Simulation summary

LDA predicts that rhombohedral PbZnI4 (R-3m, rhombohedral) has a formation energy from the elements of -0.88 eV/atom.
SevenNet-l3i5 (machine-learned potential) predicts that orthorhombic ScGaAlN3 (Imm2, orthorhombic) has a formation energy from the elements of -1.03 eV/atom.
PBE gives monoclinic Cd6Se3TeS2 (P2, monoclinic) (remark: doubtful: it includes the strain energy of another functional's geometry) a formation energy from the elements of -0.47 eV/atom.
PBE gives trigonal Tl4HfSnF12 (P-3m1, trigonal) (remark: doubtful: it includes the strain energy of another functional's geometry) a formation energy from the elements of -2.58 eV/atom.
LDA predicts that K2HgAs (P63/mmc) has a formation energy from the elements of -0.29 eV/atom.
r²SCAN predicts that rhombohedral GeSb2S4 (R-3m, rhombohedral) has a formation energy from the elements of -0.05 eV/atom.
SevenNet-0 (machine-learned potential) predicts that triclinic SrGe2O5 (P-1, triclinic) has a formation energy from the elements of -2.09 eV/atom.
r²SCAN gives tetragonal GaAlSb2 (P-4m2, tetragonal) a formation energy from the elements of -0.24 eV/atom.